Simulation summary

the gas-phase dissociative ionization e⁻ + LiMe → Li + CH3⁺ + 2 e⁻ by ωB97M-V//ωB97X-D3(BJ) (remark: not checked against measurements) -> thermodynamic threshold energy at 0 K 11.86 eV
an isolated pair of neutral Cr and Pb atoms, lowest electronic state found, the interaction energy over the bare nuclei's repulsion by scalar-relativistic r²SCAN (remark: not checked against measurements) -> screening function of the repulsive pair potential at 0.7 Å 0.0194, screening function of the repulsive pair potential at 0.8 Å 0.0132, screening function of the repulsive pair potential at 0.9 Å 0.00930
the gas-phase dissociative electron attachment e⁻ + C6H5Br → Ph⁻ + Br, parent molecule: bromobenzene by ωB97M-V//ωB97X-D3(BJ) (remark: not checked against measurements) -> thermodynamic threshold energy at 0 K 2.35 eV
titanium(III) nitride (Fm-3m, cubic), He trapped at a vacancy of N, He next to 3 Ti and 3 N by r2SCAN -> nearest He–Ti separation 1.93 Å, nearest He–N separation 2.30 Å, He–vacancy distance (vacancy on the nearest ideal N site) 0.92 Å
previously adsorbate-free (110) face of rutile-structure TiO2 loaded with 5.2 HBr per square nanometer, removal of one surface atom as H2O(g), 1.15 nm² cell by rev-vdW-DF2//r²SCAN+rVV10 (remark: not checked against measurements; an upper bound; sensitive to the slab's thickness) -> ΔE_removal at the most favorable site found, with any ligands drawn from the surface 1.97 eV
Tc–Rh pair (neutral atoms, isolated), lowest electronic state found, head-on collision, by centre-of-mass energy by scalar-relativistic MP2 (remark: not checked against measurements) -> distance of closest approach at 100 eV 1.118 Å, distance of closest approach at 1000 eV 0.687 Å, distance of closest approach at 3000 eV 0.4877 Å
bilayer of WSSe (S-W-Se from the bottom) on WSSe (Se-W-S from the bottom) sliding from AbA BcB to AbA CaC stacking, sites lettered from the bottom, anions in capitals by LDA (remark: not checked against measurements) -> 2D elastic stiffness c11 (single layer) 145.8 N/m, 2D elastic stiffness c12 (single layer) 27.4 N/m
elemental silicon, substitutional Sn paired with the F interstitial, charge 0, spin 1/2, about Cs symmetry, nucleus: Si with 4 Si at 2.33 to 2.37 Å, 3.22 Å from the atom with the most spin, mean of 2 alike by r²SCAN on HSE06 geometries (remark: this charge is never the stable one; probably depends on the cell's size; the isotropic part lacks core polarization) -> A_iso(²⁹Si) -27.3 MHz, anisotropic ²⁹Si hyperfine constant b (A∥ = a + 2b) 0.62 MHz
amorphous In-Ga-Zn oxide (In:Ga:Zn = 2:2:1), Ga atom (bonded to 4 O; 2.77 Å from the defect) at interstitial H (charge +1; as a hydroxyl; nearest metals Zn at 2.5 Å, Zn at 2.7 Å, Ga at 2.8 Å, In at 2.8 Å and In at 2.9 Å) by LAK on r²SCAN geometries (remark: such values missed their lab check; a learned potential made the glass) -> ⁷¹Ga QCC (C_Q) 17.9 MHz
excess Ru atom in non-crystalline La2Si2O7, charge 0, mean over cells by PBEsol on r²SCAN geometries (remark: not checked against measurements; a learned potential made the glass) -> energy barrier to migrate 10 Å from the most stable site 2.05 eV
the aqueous conversion of [Ru(NO3)2(H2O)4]⁺ (octahedral, doublet, ligand bound by 2 O) to [Ru(NO3)2(H2O)3]⁺ (octahedral, doublet, ligand bound by 3 O), balanced by liquid water; ligand, in any protonation state: nitrate by ωB97M-V/SMD//B3LYP-D4 with no outer waters (remark: not checked against measurements) -> standard Gibbs energy change at 25 °C 23.0 kJ mol⁻¹
gas-phase dissociation HfCl4(NCMe)⁺ → HfCl3(NCMe) + Cl⁺, NCMe: acetonitrile by ωB97M-V//ωB97X-D3(BJ) (remark: not checked against measurements) -> dissociation energy D_0 8.10 eV
polar orthorhombic Hf0.5Zr0.5O2 (space group Pca2_1) with 12.5% of the cations replaced by La and 6.25% by W, stress-free, one quasi-random Hf13Zr13La4W2O64 cell, single domain, axis 1 the long one and 3 along the polarization as counted from fluorite by HSE06 (remark: not checked against measurements) -> piezoelectric tensor element e33 -1.83 C/m2, piezoelectric tensor element e31 -3.18 C/m2, piezoelectric tensor element e32 -1.43 C/m2, piezoelectric tensor element e15 -0.35 C/m2, piezoelectric tensor element e24 0.36 C/m2
CH2NH2* dissociation to CHNH2* + H* over Si-terminated HfSi(210) (lattice constants b < c < a) by RPBE//rev-vdW-DF2 (remark: not checked against measurements) -> ΔE_rxn (species adsorbed separately) -0.05 eV
product complex of the gas-phase protolysis MoF6 + (CH3)2NNH2 → Mo(CH3N(CH3)NH)F5 + HF, singlet by ωB97X-D3(BJ) -> Mo-F bond length (bond that breaks during the reaction) 3.67 Å, Mayer bond order of the Mo–F bond broken in the reaction 0.00, H-N bond length (bond that breaks during the reaction) 2.63 Å, Mayer bond order of the H–N bond broken in the reaction 0.00, distance between the Mo and N atoms that become bonded in the reaction 1.98 Å, Mayer bond order for the molybdenum–nitrogen bond established in the course of the reaction 1.64
amorphous In-Ga-Zn oxide (In:Ga:Zn = 1:4:1), O atom (bonded to 3 Ga; 2.71 Å from the defect) at interstitial H (charge -1; as H on metal; nearest metals Zn at 1.6 Å, Ga at 1.8 Å, Ga at 2.7 Å, Ga at 3.4 Å and Ga at 3.4 Å) by LAK on r²SCAN geometries (remark: such values missed their lab check; a learned potential made the glass; usually not the lowest form at this charge) -> C_Q (e²qQ/h) of ¹⁷O 6.35 MHz
P–Br pair (neutral atoms, isolated), lowest electronic state found, relative to the separate atoms by scalar-relativistic r²SCAN (remark: not checked against measurements) -> interatomic potential at 0.5 Å 1068.3 eV, interatomic potential at 0.6 Å 598.1 eV, interatomic potential at 0.7 Å 353.9 eV, interatomic potential at 0.8 Å 224.0 eV, interatomic potential at 0.9 Å 148.2 eV, interatomic potential at 1 Å 99.53 eV
Na on Ta's site in amorphous TaN, mean over sites by r2SCAN (remark: not checked against measurements; a learned potential made the glass) -> substitution energy with bulk Na and bulk Ta as reference states 1.35 eV
SnCl2(OCH2CF3) + Cl channel of gas-phase SnCl3(OCH2CF3) dissociation by B2GP-PLYP-D3(BJ)//ωB97X-D3(BJ) (remark: not checked against measurements) -> bond dissociation energy (BDE) at 0 K 3.48 eV
Ru(0001) with one hcp-bound O atom per four top-layer Ru atoms (2×2 periodicity), C atom (in C2H5; bonded to 2 H and C, and to Ru of the surface) of reacted GaEt3 (split into C4H10Ga (on Ru) and C2H5 (on Ru)), coverage 0.99 per nm² by r²SCAN ΔSCF on r²SCAN+rVV10 geometries (remark: not checked against measurements; other products may be lower) -> core-level C 1s binding-energy shift (relative to C bonded to 2 H, C and Ga in gaseous GaEt3, after adding the adsorbate-free surface's work function) -1.56 eV, initial-state part of the C 1s shift (relative to C bonded to 2 H, C and Ga in gaseous GaEt3, after adding the adsorbate-free surface's work function) 1.24 eV, final-state (screening) part of the C 1s shift (relative to C bonded to 2 H, C and Ga in gaseous GaEt3, after adding the adsorbate-free surface's work function) -2.80 eV
gallium monoarsenide, substitutional Mo on the Ga site, charge +1, 2 unpaired electrons, no free-carrier scattering, 1e20 defects/cm³ by r²SCAN + T-matrix and Boltzmann transport (remark: this method missed its lab check on dopants that give free carriers; the defect's scattering is probably a little low; leaves out scattering by the defect's spin or reorientation) -> phonon heat conductivity at a temperature of 200 K 47.0 W m⁻¹ K⁻¹, phonon heat conductivity at a temperature of 400 K 24.6 W m⁻¹ K⁻¹, phonon heat conductivity at a temperature of 600 K 16.4 W m⁻¹ K⁻¹
a-Si3N4 slab terminated by NH2 (4.3 nm⁻²) and NH (4.3 nm⁻²), reaction [C4H10O3Si]H* + Ru(EtCp)2 → [C4H10O3Si]Ru(EtCp)* + EtCpH (Ru(EtCp)2 = bis(ethylcyclopentadienyl)ruthenium) at a full inhibitor layer of butyltrihydroxysilane (bound by Si(nBu)(OH)3 + NH2* → SiC4H11O3* + NH3; 3.4 per nm²), 1.16 nm² cell by rev-vdW-DF2//r²SCAN+rVV10 (remark: not checked against measurements; its edge-sharing tetrahedra may be unusually reactive; one patch of a glass that a learned potential made; the slab has a lower form) -> E_TS − E(separated reactants) 2.28 eV, activation energy from the adsorbed state 3.14 eV, reaction energy from the separated reactants to the adsorbed products 1.60 eV, ΔE_r for non-interacting reactants going to non-interacting products 2.27 eV
wurtzite-type GaN with yttrium substituted on 16.7% of the cation sites, (0001) film at -2% biaxial strain, one quasi-random Ga40Y8N48 cell, lowest unconstrained path found for polarization reversal in 48 formula units by HSE06 on r²SCAN+rVV10 geometries (remark: not checked against measurements) -> ferroelectric switching barrier 88.0 meV per formula unit
Ti3SiC2 (P63/mmc), Cu on Si's site by RPBE on r²SCAN geometries (remark: not checked against measurements) -> Cu impurity formation energy, referenced to bulk Cu and bulk Si 1.10 eV
fragmentation of a free Mg(O2CH) molecule into Mg⁺ + O2CH⁻ by inelastic electron scattering by CCSD(T)//ωB97X-D3(BJ) (remark: not checked against measurements) -> thermodynamic threshold energy at 0 K 7.89 eV
third transition state in the aqueous cleavage of the Si-Si bond of SiH2(OH)-Si(OH)3 (a cluster model of silicon) by F⁻, 3 further explicit waters, etchant at 1 mol/L, associative path; at this point: 2 H transfers by ωB97M-V/SMD//B3LYP-D4 -> intrinsic atomic orbital partial charge on the central silicon atom 1.43 e, IAO charge on the leaving Si 1.15 e
H⁻ production by DEA to gas-phase SnH2(NH2)2 with SnH(NH2)2 as the neutral fragment by r²SCAN-D4//ωB97X-D3(BJ) (remark: not checked against measurements) -> thermodynamic threshold energy at 0 K 2.16 eV
bare W(110) slab, reaction [C2H5S]* + Mo(CO)6 → [C2H5S]Mo(CO)5* + CO at a full inhibitor layer of ethanethiol (bound by EtSH → C2H5S* + ½ H2; 6.1 per nm²), less one molecule per cell,, 1.48 nm² cell by r²SCAN+rVV10 (remark: not checked against measurements; an unconfirmed saddle; other bonds change too) -> E_TS − E(separated reactants) 0.08 eV, activation energy from the adsorbed state 0.56 eV
rhenium cluster (n = 6) on a monolayer WSe2 support, unreacted with the surface by rev-vdW-DF2 (remark: the same calculation in r2SCAN+rVV10 missed its lab check) -> energy of the heaped or upright form less the flat-lying form -2.92 eV
tungsten silicide (I4/mmm, tetragonal), free-standing 1.06 nm diameter [100] nanowire, 21 atoms per repeat, as W7Si14 by PBEsol on rescaled r²SCAN geometries (remark: functionals differ widely on its moments; its moments gain little, and may vanish with more k-points) -> largest local magnetic moment on any atom 0.00 μ_B
MoC (P-6m2), Co on C's site by optB86b-vdW on r²SCAN geometries (remark: not checked against measurements) -> E_sol(Co), μ_Co = E_bulk(Co), μ_C = E(diamond) 4.81 eV
Pca2_1 Hf0.5Zr0.5O2 (001) slab in vacuum (6 cation layers), polar axis c, Hf and Zr in alternate planes, with 1 H2O taken up on each face per 26 Å² cell, faces named by its polarization as cut by r²SCAN+rVV10 (remark: not checked against measurements; the film left that phase as it relaxed, and what it became depends on the search) -> average bond length d_avg of O coordinated to 2 metal atoms at the surface with positive polarization charge 1.99 Å, average Bader charge on O atoms bonded to 2 cations at the positively polarized surface -1.24 e, average bond length d_avg of O coordinated to 3 metal atoms at the surface with positive polarization charge 2.12 Å, average Bader charge on O atoms bonded to 3 cations at the positively polarized surface -1.33 e, mean bond distance to the cations for 2-coordinate OH on the positively polarised face 2.17 Å, mean q_Bader of OH bound to 2 cations (P+ surface) -0.68 e